Calculated properties

Within optB88-vdW//rev-vdW-DF2, the reaction Mo(cyclo[C(CHCH3)CHCHCHCH])(EtCp)* → Mo(EtCp)* + cyclo[C(CHCH3)CHCHCHCH]* on Mo(110) (remark: the same calculation in rev-vdW-DF2 missed its lab check) is found to have an activation energy from the adsorbed reactant of 0.51 eV.

Within PBEsol, lanthanum- and gallium-doped Pca2_1 Hf0.5Zr0.5O2 with the two dopants on 3.12% and 3.12% of the cation sites respectively and 1.56% of the O sites vacant for charge compensation (no applied stress, one quasirandom Hf15Zr15LaGaO63 supercell, single-domain homogeneous reversal by way of the T phase (P4_2/nmc)) (remark: the same calculation in r2SCAN+rVV10 missed its lab check; the tetragonal structure is distorted; real films switch at far lower fields) is found to have an intrinsic switching field from the maximum slope of the energy path, forward of 17.0 MV/cm and an intrinsic coercive field from max. dE/dP along the path, backward switching of 10.7 MV/cm.

Within r2SCAN+rVV10, a gain peak (mostly the symmetric C-H stretch of CH3 bonded to N) in the infrared difference spectrum (after less before, reacting groups only, field normal to the surface, 20 cm-1 line width) of the step O-H* + Hf(NEtMe)4 → O-Hf(NEtMe)3* + HNEtMe on Si(100)-(2×1) with 0.5 ML OH and 0.5 ML H (one of each on every dimer, OH all on one side of the row) (lateral cell size 1.2 nm²) (remark: the product may have lower forms) is found to have a harmonic vibrational frequency of 2942 cm^-1.

Within r2SCAN, an O atom (bonded to 1 In and 2 Ga; 3.27 Å from the defect) at an O vacancy (charge +2; the missing O was bonded to 4 Ga; nearest metals Ga at 2.2 Å, Ga at 2.2 Å, Ga at 2.5 Å, Ga at 2.7 Å and Ga at 3.5 Å) in In-Ga-O in the amorphous phase (In:Ga at. ratio 1:5) (remark: not checked against measurements; a learned potential made the glass; without the cell's charged background, about 0.2 eV higher per unit of positive charge; with the core hole its sign may differ) is found to have an O 1s binding energy shift in the initial-state approximation, relative to the O mean in the pristine film of -0.12 eV and an initial-state contribution to the O 1s binding energy shift, referenced to the same atom with no defect present of 0.15 eV.

Within B2GP-PLYP-D3(BJ)//ωB97X-D3(BJ), gaseous Ru(C6H6) (name: (benzene)ruthenium) (remark: the singlet is spin-contaminated, so the true gap is probably about twice this) is found to have an E_el(S = 0) − E_el(S = 1) of 0.32 eV.

Tricarbonyl(trimethylenemethane)ruthenium adsorbed on a full inhibitor layer of acetic acid (bound by AcOH + OH* → C2H3O2* + H2O; 3.4 per nm²) on a-SiO2 with a surface OH coverage of 4.1 per nm² (lateral cell area: 1.45 nm²) was studied in transition-state theory on ωB97M-V//r2SCAN+rVV10 (remark: not checked against measurements; one patch of a glass that a learned potential made; the slab has a lower form; with estimated vibrations), where its E_a(molecular desorption, 250 °C) in the Arrhenius rate law equals 0.55 eV, its log10(k_des/s⁻¹) for molecular desorption at 150 °C equals 11.0 and its log10(k_des/s⁻¹) for molecular desorption at 250 °C equals 12.3.

The reaction H2O(g) → O(surface) + H2(g) on Ru(0001) + 1.3 O/nm² (adsorbed on the bare surface) (lateral cell area of 0.76 nm²) was studied in rev-vdW-DF2//r2SCAN+rVV10 (remark: r2SCAN+rVV10 missed its lab check), where its mean reaction energy between zero coverage and this coverage equals -0.69 eV.

Within PBEsol, pseudomorphic Zr on monolayer MoS2 (remark: the same calculation in r2SCAN+rVV10 missed its lab check on wetting) is found to have an energy per atom to add ML 1, referenced to strain-free bulk metal (negative if wetting) of 0.72 eV, a formation energy per atom of monolayer 2 relative to the unstrained bulk metal of -0.17 eV, a formation energy per atom of monolayer 3 relative to the unstrained bulk metal of 0.01 eV, a first-monolayer wetting energy per unit area relative to the bulk metal (negative = wetting) of 1.35 J m⁻² and an E_b per atom at 1 ML vs. free atoms (positive = bound) of 6.07 eV.

rutile TiO2 ((101) film clamped to the lattice of RuO2, space group P21/c, the ideal rutile cell's axes) was studied in PBEsol (remark: not checked against measurements), where its lattice parameter a equals 4.614 Å, its lattice parameter b equals 4.466 Å, its unit-cell dimension c equals 2.951 Å, its volume per formula unit equals 30.41 Å3 and its maximum lattice angle deviation from 90° equals 1.0 deg.

the splitting of surface-bound MoI into adsorbed molybdenum and iodine atoms on Si-terminated Mo3Si(110) was studied in rev-vdW-DF2, where its Mo-I bond length in the transition state (breaking bond) equals 3.90 Å, its magnitude of the imaginary frequency at the transition state in the rigid-slab approximation equals 40 cm^-1, its net adsorbate charge at the transition state from Bader analysis equals -0.22 e and its E_ZPE(TS) − E_ZPE(IS) equals -0.01 eV.

Within PBEsol (partly with r2SCAN force constants) + T-matrix and Boltzmann transport, substitutional Co on the Al site (Co(Al)) in α-Al2O3 (1e20 neutral defects per cm³ at 300 K, in the relaxation time approximation) (remark: the same calculation in r2SCAN missed its lab check) is found to have a phonon frequency at 50% cumulative lattice thermal conductivity of 4.6 THz and a phonon mean free path at 50% cumulative thermal conductivity of 49 nm.

Substitutional Si on the Al site (Si(Al)) in θ-Al2Cu was studied in RPBE (remark: not checked against measurements), where its minimum principal component of the elastic dipole tensor (positive = expansive) equals -2.5 eV, its intermediate principal elastic dipole component (sign convention: positive = expansive) equals -1.7 eV and its highest principal component of the elastic dipole tensor, P_max (positive for expansion of the host) equals 0.1 eV.

Within HSE06, the C-vacancy pair (C(Si)–V(N)) in β-Si3N4 (charge 0, spin 1/2, on the N site with 3 Si at a mean 1.73 Å, about Cs symmetry, nucleus: N with 1 C at 1.45 Å and 2 Si at 1.76 Å, 1.45 Å from the atom with the most spin) is found to have a ¹⁴N isotropic hyperfine coupling constant of 20.4 MHz, a dipolar hyperfine coupling T of ¹⁴N (A∥ = A_iso + 2T) of 4.35 MHz, a Voronoi atomic spin population ρ of 0.088 electrons, a s contribution to the site's PAW-sphere spin magnetisation of 0.007 electrons and a site-projected net spin of p character (PAW sphere) of 0.040 electrons.

He migration by the interstitial mechanism in RuAl in Pm-3m was studied in r2SCAN+rVV10 on rescaled r2SCAN geometries (remark: not checked against measurements; the barrier differs much at the rougher settings that chose the path), where its activation barrier for 3D migration neglecting zero-point vibrational energy equals 0.39 eV and its E_m for 3D diffusion (incl. r2SCAN ZPE) equals 0.38 eV.

An In atom (neighbours O at 2.05, 2.09, 2.10, 2.20 and 2.23 Å; nearest metal Ga at 3.07 Å; 3.52 Å from the defect) at interstitial H (charge 0; as H on metal; nearest metals Zn at 1.7 Å, Zn at 1.7 Å, Ga at 3.0 Å, Zn at 3.3 Å and In at 3.4 Å) in a-InGaZnO4 at a low density of 5.53 g/cm³ was studied in HSE06 on r2SCAN geometries (remark: a learned potential made the glass; the structure isn't a minimum in HSE06; this method's Ga and In couplings were 30 to 70% too small in two measured radicals; the isotropic part lacks core polarization; this form is never the stable one in HSE06), where its isotropic part of the ¹¹⁵In hyperfine tensor equals -23.9 MHz, its principal hyperfine parameter A_ii of ¹¹⁵In (smallest in magnitude) equals -23.4 MHz, its middle eigenvalue of the In-115 hyperfine matrix (ordered by magnitude) equals -23.8 MHz and its A_max(¹¹⁵In) (hyperfine principal value of largest magnitude) equals -24.4 MHz.

The removal of one surface atom as GaBr3(g) on OH-terminated β-Ga2O3(010) (5.8 terminal and 5.8 bridging groups per nm²) after exchange of 11.6 OH groups per nm² for bromine (lateral cell area of 1.37 nm²) was studied in rev-vdW-DF2//r2SCAN+rVV10 (remark: not checked against measurements; a rebuilt layer, which a real surface needn't reach; an upper bound), where its energy required for removal at the least strongly held site found, any ligands being taken from the surface equals 0.81 eV.

Within r2SCAN+rVV10, polar orthorhombic (Pca21) Hf0.5Zr0.5O2 with In on 12.5% of the cation sites and Ta on 12.5% of the cation sites (stress-free, one quasi-random Hf12Zr12In4Ta4O64 cell, uniform polarization reversal through the tetragonal structure) is found to have a mean anion shift relative to the cation sublattice of 0.564 Å and an effective anion charge averaged over the switching path of -1.96 e.

Within PBEsol (partly with r2SCAN force constants) + T-matrix and Boltzmann transport, substitutional Na on the C site (Na(C)) in 3C-SiC in F-43m (charge state +3, off-center Na, free-carrier scattering neglected, defect concentration 1×10²⁰ cm⁻³) (remark: the same calculation in r2SCAN missed its lab check on dopants that give free carriers; the defect's scattering is probably a little low; from a small supercell, whose images affect the defect strongly; rough, as a distortion around the defect is nearly unstable) is found to have an average inverse phonon lifetime due to defects at 2 THz of 110 ns⁻¹, an average inverse phonon lifetime due to defects at 3 THz of 34 ns⁻¹, an average inverse phonon lifetime due to defects at 4 THz of 64 ns⁻¹, an average inverse phonon lifetime due to defects at 6 THz of 51 ns⁻¹, an average inverse phonon lifetime due to defects at 8 THz of 150 ns⁻¹ and an average inverse phonon lifetime due to defects at 12 THz of 150 ns⁻¹.

Within HSE06, Pca2_1 Hf0.5Zr0.5O2:Y with 6.25% Y on the cation sublattice and 1.56% compensating plus 1.56% uncompensated V_O on the O sublattice (zero stress, one Hf15Zr15Y2O62 special quasirandom structure (SQS)) (remark: not checked against measurements) is found to have a B_VRH of 205 GPa and a shear modulus (Voigt–Reuss–Hill average) of 101 GPa.

a vacuum-separated Hf0.5Zr0.5O2 (100) slab containing 6 cation layers and constructed from the monoclinic structure (space group P21/c) (2 additional O incorporated as peroxide at each surface, cell area 27 Å², Hf and Zr on alternating atomic planes) was studied in HSE06 on r2SCAN+rVV10 geometries (remark: not checked against measurements), where its surface energy (mean of both faces, relative to the crystal and free O2 at 0 K) equals 2.2 J m⁻², its energy with respect to the bulk monoclinic (P21/c) phase and isolated O2 at 0 K equals 621.7 meV per cation, its peroxide formation energy per added O, referenced to the clean slab and O2 (negative = exothermic) equals 0.397 eV, its absolute electrostatic potential energy difference between the vacuum regions on either side of the slab equals 0.01 eV and its shift in bulk-based ionization potential from the bare-slab value (averaged over both surfaces) equals 1.52 eV.

Within r2SCAN+rVV10//rev-vdW-DF2, the surface reaction MoO(HCl)N(ads) → MoON(ads) + HCl(ads) on Mo/N-terminated β-Mo2N(001) (remark: this method puts whole depositions too far uphill) is found to have a reaction energy for separately adsorbed reactants and products of 0.05 eV.

Within r2SCAN-D4/SMD//B3LYP-D4, the aqueous cleavage of the Zn-O bond of Zn(OH)(H2O)2-OSn(OH)3 (a cluster model of an oxide of In, Ga, Zn or Sn, such as IGZO or ITO) by acid hydrolysis with H3O⁺ (3 more waters included explicitly, 1 mol dm⁻³ etchant, proceeds by hydrolysis) (remark: this method missed its lab check; a structure keeps a stray imaginary mode; includes the metal's uptake of water; the metal may hold too few waters; forms with a further bridge, which can be much lower, were left out) is found to have a Gibbs energy change ΔG for forming the prereaction complex from the separated reactants at 25 °C of -128.7 kJ mol⁻¹.

Within HSE06, hexagonal SnGa5Ba5 in P-6m2 (r2SCAN-relaxed structure) is found to have a ⟨v_F⟩ of 5.28 ×10⁵ m/s.

the EI fragmentation SiH2(CF3) + e⁻ → [CF3]⁺ + SiH2 + 2e⁻ (gas phase) was studied in ωB97M-V//ωB97X-D3(BJ) (remark: not checked against measurements), where its 0 K thermochemical threshold energy equals 11.47 eV.

Within HSE06 on r2SCAN geometries, a Zn atom (bonded to 3 O and 1 H; to 4 O without the defect; 2.18 Å from the defect) at an O vacancy holding one H (charge +1; as H on metal; the missing O was bonded to 3 In and 1 Zn; nearest metals In at 2.0 Å, In at 2.2 Å, Zn at 2.3 Å, In at 2.4 Å and Zn at 3.2 Å) in amorphous phase of In-Ga-Zn-O with 4:1:1 cation stoichiometry (remark: such values missed their lab check; a learned potential made the glass) is found to have a QCC C_Q for Zn-67 of 38.2 MHz.

Within r2SCAN+rVV10, tetraisopropoxohafnium adsorbed on clean (110) facet of W (lateral cell area: 1.48 nm²) is found to have an adsorption energy of the intact molecule, negative when bound of -4.01 eV.

Within PBEsol ΔSCF on r2SCAN+rVV10 geometries, an N atom (in N2; bonded to N, and to Ir of the surface) of reacted N2O (split into N2 (on Ir) and O (on Ir)) on Ir(111)-(2×2)-O (θ = 1/4, fcc sites) (adsorption density 0.98 nm⁻²) (remark: not checked against measurements; other products may be lower) is found to have a shift in the nitrogen 1s binding energy with respect to nitrogen bonded to nitrogen in gaseous N2O, once the adsorbate-free surface's work function is added of -2.17 eV.

a vacuum-separated HfO2 (110) slab containing 8 cation layers and constructed from the monoclinic structure (space group P21/c) (after adsorption of 1 HCl per 38 Å² on each of the two surfaces) was studied in r2SCAN+rVV10 (remark: not checked against measurements; sensitive to the arrangement of H; the k-mesh can miss a band edge), where its ionisation potential averaged over the two faces equals 8.06 eV, its electron affinity averaged over both surfaces equals 3.50 eV and its calculated bandgap energy (counting any surface states) equals 4.6 eV.

Within PBE0-D3(BJ)//ωB97X-D3(BJ), the gas-phase dissociative electron attachment e⁻ + Mg(OH)(OEt) → Mg(OH)⁻ + OEt (remark: not checked against measurements; a structure keeps a stray imaginary mode) is found to have a 0 K thermochemical threshold energy of 2.63 eV.

Within r2SCAN, substitutional Ta at the Al site of the Σ5 (310)[001] symmetric tilt grain boundary in CsCl-type NiAl (substitutional at an Al site 1.3 Å from the GB plane, one solute per 0.78 nm²) (remark: not checked against measurements) is found to have a segregation energy E_seg (zero: solute substituting in bulk NiAl, negative: bound) of 0.31 eV.

Ni on Si's site in NiSi2 in Fm-3m was studied in RPBE (remark: not checked against measurements), where its relaxation volume ΔV_rel equals -7.1 Å3, its rate of change of formation energy with (001) in-plane biaxial tensile strain equals 36 meV/% and its dE_f/dε (uniaxial stress ∥ [100], tensile ε > 0) equals 10 meV/%.

the gas-phase reaction Mn(EtCp)2 + NH3 → Mn(EtCp)(NH2) + EtCpH was studied in r2SCAN-D4//PBE0-D3(BJ) (remark: not checked against measurements; the functionals disagree widely; a ground state's spin is unsure; the products need a change of spin; the barrier from the reactants' complex may be much higher), where its Δ‡H (one step, 298 K, from separated reactants) equals 155.6 kJ mol⁻¹.